{"formula": "amorphous phase of In-Ga-Zn-O with 1:3:6 cation stoichiometry", "case": "Zn atom (neighbours O at 1.93, 1.95, 2.01 and 2.07 Å; nearest metal Zn at 3.09 Å; 4.46 Å from the defect) at an O vacancy (charge +1; the missing O was bonded to 1 In, 1 Ga and 2 Zn; nearest metals Ga at 1.8 Å, In at 2.0 Å, Zn at 2.1 Å, Zn at 2.1 Å and Zn at 3.5 Å)", "xc": "r²SCAN", "remark": "not checked against measurements; a learned potential made the glass; the isotropic part lacks core polarization; this form is never the stable one in HSE06", "a_iso(⁶⁷Zn) [MHz]": 14.7, "principal value of A(⁶⁷Zn) with the smallest magnitude [MHz]": 13.6, "⁶⁷Zn HFC tensor principal value of intermediate magnitude [MHz]": 13.8, "zinc-67 principal hyperfine parameter A of largest magnitude [MHz]": 16.8}
{"formula": "gas-phase reaction [Lu(NH2)3]2 → 2 Lu(NH2)3", "xc": "ωB97M-V//PBE0-D3(BJ)", "remark": "not checked against measurements", "298 K dissociation enthalpy [kJ/mol]": 285.2, "reaction free energy at 298 K and 1 bar [kJ/mol]": 223, "reaction free energy at 500 K and 1 bar [kJ/mol]": 179, "reaction free energy at 700 K and 1 bar [kJ/mol]": 136}
{"formula": "a-HfO2 slab with 6.7 surface OH per nm²", "case": "reaction O-[C3H9Si]* + HfI4 → O-HfI3* + [C3H9Si]I at a full inhibitor layer of (dimethylamino)trimethylsilane (bound by SiMe3(NMe2) + H* → SiC3H9* + C2H7N; 2.5 per nm²), 10 Pa gas pressure, 1.19 nm² cell", "xc": "transition-state theory on rev-vdW-DF2//r2SCAN+rVV10", "remark": "not checked against measurements; from a constrained structure, not a true saddle; one patch of a glass that a learned potential made; with estimated vibrations", "Arrhenius activation energy Ea with the adsorbed state as initial state, T = 250 °C [eV]": 0.87, "log10 of the forward rate constant from the adsorbed state (s⁻¹) at 250 °C": 4.8, "lg of the reactive collision probability at the surface at 250 °C": -8.8}
{"formula": "wurtzite GaN with Lu on 41.7% of the cation sites", "case": "stress-free, one quasi-random Ga28Lu20N48 cell, single domain", "xc": "GGA-PBEsol", "remark": "the same calculation in r2SCAN+rVV10 missed its lab check", "piezoelectric strain coefficient d33 [pm/V]": 19.8, "piezoelectric strain coefficient d31 [pm/V]": -8.1, "piezoelectric strain coefficient d15 [pm/V]": -4.2, "d33,f (clamped film, along c) [pm/V]": 9.67}
{"formula": "β-Ga2O3 (C2/m) with Y on 4.17% of the Ga sites (1.6×10²¹ cm⁻³)", "case": "periodic array of neutral dopants, site beside 6 O, at the undoped r2SCAN lattice, site symmetry m, no spin-orbit coupling", "xc": "HSE06 on r2SCAN geometries", "remark": "not checked against measurements", "dopant-induced VB edge shift (host-core reference) [eV]": -0.016, "spectral weight retained by the valence band edge [%]": 94, "yttrium character of the valence band edge [%]": 0.4, "shift of the conduction band minimum on doping, referenced to the host atomic cores [eV]": 0.145, "remaining spectral weight at the bottom of the conduction band [%]": 94, "atom-projected weight of Y at the conduction band edge EC [%]": 0.9}
{"formula": "a-Si3N4 with 4.3 NH2/nm² and 4.3 NH/nm²", "case": "reaction N-H* + Ru(EtCp)(NC4H4) → N-Ru(EtCp)* + pyrrole (Ru(EtCp)(NC4H4) = (ethylcyclopentadienyl)(pyrrolyl)ruthenium), in-plane cell area 1.16 nm²", "xc": "HSE06-D3(BJ)//r2SCAN+rVV10", "remark": "not checked against measurements; its edge-sharing tetrahedra may be unusually reactive; one patch of a glass that a learned potential made; the slab has a lower form", "reaction energy from the separated reactants to the adsorbed products [eV]": 0.16, "overall energy change of reaction from isolated reactants to isolated products [eV]": 1.42, "product desorption energy [eV]": 1.26}
{"formula": "Pd2Si", "sg": "P-62m", "case": "Pd on Si's site paired with one Si vacancy", "xc": "r²SCAN", "remark": "not checked against measurements; the crystal distorts easily, so it may depend on the cell", "complex binding energy (Si vacancy and Pd on Si's site, energy released on pairing) [eV]": 0.02}
{"formula": "interstitial Ru atom in amorphous hydrogenated silicon nitride, a-SiN:H, containing 20 at.% H", "case": "charge state q = -1, electron chemical potential at midgap, average over the cells' most stable sites", "xc": "r²SCAN", "remark": "not checked against measurements; the glass is a bond-switching model; the glass settled further in some cells", "solution energy referenced to bulk Ru [eV]": 2.30, "solution energy with a gas-phase Ru atom as reference [eV]": -3.97}
{"formula": "substoichiometric polar Pca2_1 Hf0.75Zr0.25O2 with uncompensated oxygen vacancies occupying 3.12% of the O sublattice", "case": "zero stress, one Hf24Zr8O62 special quasirandom structure (SQS)", "xc": "HSE", "remark": "not checked against measurements", "Hill average of the bulk modulus, KH [GPa]": 211, "GH [GPa]": 113}
{"formula": "O-covered Mo(110) (0.50 ML, threefold sites, 2×1)", "case": "C atom (in C5H7O2; bonded to H and 2 C) of reacted acetylacetone (enol) (split into C5H7O2 (on Mo) and H (on Mo)), θ = 0.89 nm⁻²", "xc": "r2SCAN on r2SCAN+rVV10 geometries", "remark": "other products may be lower", "Bader atomic charge q(C) in the electronic ground state [e]": 0.00, "atoms-in-molecules (AIM) charge on C with the core vacancy present and its charge counted [e]": -1.27, "increase in the adsorbate's Bader electron population with the core hole (an overestimate of the charge transfer)": 0.85}
{"formula": "α-cristobalite SiO2(101) slab with a surface concentration of 4.9 F atoms per nm²", "case": "ligand transfer F* + Si(CH3)4 → CH3* + SiF(CH3)3, which hands CH3 to a top Si atom (originally bonded to 3 O and 1 F), 1.63 nm² slab cell", "xc": "ωB97M-V//r2SCAN+rVV10 with a CCSD(T) cluster correction", "remark": "not checked against measurements", "adsorption energy before reaction (negative if bound) [eV]": -0.36, "ΔEr from isolated reactants to desorbed products [eV]": -0.23, "ΔE from separated reactants to adsorbed products, prior to desorption [eV]": -0.60, "desorption energy (E_des) of the gas-phase product [eV]": 0.37}
{"formula": "5-layer stack of WS2 in AbA BcB AbA BcB CaC stacking", "case": "stacking written from the bottom layer up, anion sites capitalized", "xc": "optB86b-vdW", "remark": "not checked against measurements", "fixed lattice constant (a = a_monolayer) [Å]": 3.168, "layer-layer binding energy per vdW interface [meV Å⁻²]": 25.10, "change in electrostatic potential from the bottom vacuum to the top vacuum [mV]": -114.9, "out-of-plane polarization P_2D (positive upward) [pC/m]": -1.017}
{"formula": "Si3Ge (P-4m2) with Al on 1.04% of the Si sites (3.8×10²⁰ cm⁻³)", "case": "ordered alloy, periodic array of neutral dopants, site beside 2 Si and 2 Ge, at the undoped r2SCAN lattice, site symmetry mm2, no spin-orbit coupling", "xc": "r²SCAN", "remark": "the same calculation in HSE06 missed its lab check; another form is close in energy, and other methods may prefer it", "theoretical energy gap change of the dopant-free host with an equal number of holes in a homogeneous neutralizing background [eV]": 0.008, "hole effective mass from the plasma frequency (undoped host in jellium, same p) [m₀]": 0.324, "unscreened plasma energy of the pristine host with as many holes and a uniform compensating background charge [eV]": 1.27}
{"formula": "interstitial H in amorphous In-Ga-Zn oxide (In:Ga:Zn = 10:1:1)", "case": "mean over samples", "xc": "HISS + transition-state theory with r2SCAN prefactors", "remark": "a learned potential made the glass; the activation energy is too high, to judge by measurements", "activation energy Ea for diffusion of the defect with charge +1 between 100 and 400 °C [eV]": 1.63}
{"formula": "elementary step SiF2I* → SiF2* + I* on Si-terminated MoSi2(10-11) (hexagonal phase)", "xc": "harmonic transition-state theory on rev-vdW-DF2", "remark": "this method missed its lab check on barriers; the surface itself rearranges", "log₁₀ of the forward rate constant kf (s⁻¹) at 200 °C": 8.9, "log₁₀ of the forward rate constant kf (s⁻¹) at 300 °C": 9.5, "log₁₀ of the forward rate constant kf (s⁻¹) at 400 °C": 9.9, "base-10 logarithm of the per-site reverse rate constant in s⁻¹ at 300 °C and unit coverages": 4.6}
{"formula": "PdAl intermetallic", "sg": "P213", "case": "(210) slab, outer planes as cut: Pd/Al/Al/Pd at depths of 0.0/0.1/0.2/0.3 Å", "xc": "optB88-vdW//rev-vdW-DF2", "remark": "not checked against measurements", "E_surf [J m-2]": 1.95}
{"formula": "W(CH3C(CH2)(CH3)N)((CH3)3CN)* → W((CH3)3CN)* + CH3C(CH2)(CH3)N* on the W(110) surface", "xc": "rev-vdW-DF2", "remark": "this method missed its lab check; a ligand is bound by another atom than usual", "activation energy (Ea) relative to the adsorbed reactant state [eV]": 0.86}
{"formula": "BHOC(CF3)(CHC(CF3)(O)) adsorbed on Ir(111)", "xc": "RPBE//rev-vdW-DF2", "remark": "the same calculation in rev-vdW-DF2 missed its lab check; some starts fell apart, so it may be short-lived", "formation energy relative to BH3(g), H2O(g), CH4(g), HF(g) and H2(g) [eV]": 10.15}
{"formula": "gas-phase dissociation RhCp(C2H4)(CO) → RhCp(C2H4) + CO", "xc": "ωB97M-V//ωB97X-D3(BJ)", "remark": "not checked against measurements; far from the other functionals", "bond strength (BDE, 0 K) [eV]": 1.92}
{"formula": "baddeleyite (ZrO2)", "case": "vacancy on O's site, O_3c site, defect charge +2, scattering by carriers omitted, directional average", "xc": "PBEsol (partly with r2SCAN force constants) + T-matrix and Boltzmann transport", "remark": "the same calculation in r2SCAN missed its lab check on dopants that give free carriers; the defect's scattering is probably a little low; the host's anharmonic force constants fit less well than usual; a lower structure may have been missed; this charge state may not be the stable one", "defect concentration for a 10% reduction in lattice thermal conductivity at 300 K [per cm³]": 5.8e+19, "defect concentration for a 50% reduction in lattice thermal conductivity at 300 K [per cm³]": 9.5e+20}
{"formula": "diffusion of the interstitial H along the Σ5 (310)[001] symmetric tilt grain boundary in CsCl-type IrAl", "xc": "RPBE", "remark": "not checked against measurements", "migration barrier Em, [001] direction [eV]": 0.32, "migration barrier Em, [1-30] direction [eV]": 0.98, "lowest-direction migration energy relative to bulk [eV]": -0.23, "migration barrier in the easiest direction minus the bulk's, plus the segregation energy [eV]": -1.66}
{"formula": "surface reaction CCHCHCO_ads → CHCHC_ads + CO_ads over Rh(111)", "xc": "rev-vdW-DF2", "remark": "this method missed its lab check", "activation energy (Ea) relative to the adsorbed reactant state [eV]": 0.87}
{"formula": "amorphous phase of In-Ga-Zn-O with 1:1:2 cation stoichiometry", "case": "O atom (of a hydroxyl; neighbours Zn at 1.98 Å (which has 4 O), In at 2.19 Å (5 O), In at 2.53 Å (6 O); H at 0.970 Å; 0.97 Å from the defect) at interstitial H (charge +1; as a hydroxyl; nearest metals Zn at 2.3 Å, In at 2.6 Å, In at 2.8 Å, Ga at 2.8 Å and Zn at 3.3 Å)", "xc": "HSE06 on r2SCAN geometries", "remark": "such values missed their lab check; a learned potential made the glass", "C_Q(¹⁷O) [MHz]": -6.29, "electric field gradient asymmetry parameter": 0.33}
{"formula": "gaseous Ti(NMe2)⁺", "case": "triplet, cation of: (dimethylamido)titanium", "xc": "ωB97X-D3(BJ)", "Hirshfeld charge on Ti [e]": 0.91, "Hirshfeld (stockholder) charge on the dimethylamido moiety [e]": 0.09, "integrated spin density on the Ti atom (Hirshfeld partitioning)": 1.98, "Hirshfeld spin population on the dimethylamido ligand": 0.02}